Computed values

Q: What does PBEsol give for NpO2Se2Th in Imma?
A: The average distance from Th to its 4 nearest neighbors is 2.390 Å.